Crystal & Case & Theory & Remark & E$_{f}$ at the electrode's E$_{F}$ (N$_{2}$ and O$_{2}$ molecule references) [eV] \\
\hline
N substituting for O in a stack of amorphous HfO$_{2}$ sandwiched between TiN(001) electrodes, with 5.2 nm⁻² of excess O & in a-HfO$_{2}$, 4.7 Å from the outermost atomic plane of the electrode at interface 1, coordinated by 3 Hf, 8.6×10¹³ cm⁻² & r²SCAN & one site in one model; includes a wider rearrangement of the stack; not checked against measurements & 4.14 \\